DFT results

When C-substituted InAs (F-43m, 1.56% C occupancy on the In site, 2.8×10²⁰ cm⁻³) (periodic impurities in the neutral charge state, lattice vectors from r2SCAN+rVV10 before doping) is calculated with r²SCAN (remark: not checked against measurements), the mean normal strain (εxx + εyy + εzz)/3 on freeing the cell is -0.293 %, the linear lattice strain per unit dopant concentration is -10.56 Å3 and the calculated Eg(strained) − Eg(unstrained) for the dopant-induced lattice strain alone is 0.048 eV.
When the cleavage of the V–O bond by aqueous OH⁻ in the VO(OH)₂-OVO(OH)₂ cluster model of V₂O₅ (1 M etchant, +3 explicit H2O, hydrolytic cleavage) is calculated with PBE0-D3(BJ)/SMD//B3LYP-D4 (remark: this method missed its lab check; the metal has fewer neighbors than in many solids, so may react far more easily than its film; the metal may hold too few waters; ωB97M-V's barriers on metals are below measured ones; forms with a further bridge, which can be much lower, were left out), the ΔG‡(25 °C, largest rise from reactants or any earlier minimum) is 49.4 kJ/mol and the log10 of the Eyring rate constant per bond (s⁻¹) at 25 °C and 1 M etchant is 4.1.
We ran HSE06 on r2SCAN+rVV10 geometries on monoclinic (P21/c) HfO₂ with Ce on 6.25% of cation sites, the dopants filling adjacent cation planes in turn, normal to the polar phase's b axis (no applied stress or strain, modeled with a Hf₃₀Ce₂O₆₄ cell) (remark: not checked against measurements) and found that its energy relative to the polar o-phase (Pca2_1) is -55.1 meV per formula unit.
When the breaking of the Si-O bond by H2O attack on Si(CH₃)(OH)₂-OSiH₃ (a molecular model of low-k organosilicate) in aqueous media (pure water, 3 explicit water molecules added, via the associative pathway) is calculated with LC-ωPBE-D3(BJ)/SMD//B3LYP-D4 (remark: this method missed its lab check; the change with temperature is unreliable), the log10 of the Eyring rate constant per bond (s⁻¹) in pure water at 80 °C is -4.8 and the log10 of the Eyring rate constant per bond (s⁻¹) in pure water at 160 °C is -3.3.